When Ni2Pd2Pt5 in No. 12 is calculated with r2SCAN, the Ni 3d PDOS at EF (states/eV/Ni atom) is 0.81, the Pd 4d PDOS at EF (states/eV/Pd atom) is 0.73 and the Pt 5d PDOS at EF (states/eV/Pt atom) is 0.83.

When C9H12CuN2O7 in No. 2 is calculated with r²SCAN+rVV10, the electron density-of-states effective mass is 19 m_0, the effective density of states in the conduction band at 300 K is 2e+21 cm^-3, the CB1–CB2 separation within the CBM spin channel is 0.00 eV, the separation between Ec↑ and Ec↓ is 0.57 eV, the effective hole mass for density of states calculations is 14 m_0 and the effective density of states for holes at T = 300 K is 1.3e+21 cm^-3.

When VSb(SeO3)4 in No. 14 is calculated with r2SCAN, the 3d orbital population per V atom (occupied states) is 3.0, the centroid of the occupied V 3d PDOS (E_VBM = 0) is -2.18 eV, the 5s orbital population per Sb atom (occupied states) is 0.7, the centroid of the occupied Sb 5s PDOS (E_VBM = 0) is -11.47 eV, the 5p orbital population per Sb atom (occupied states) is 1.0 and the centroid of the occupied Sb 5p PDOS (E_VBM = 0) is -7.68 eV.

When AgTcO4Br in No. 12 is calculated with r2SCAN, the ΔHf is -1.01 eV/atom.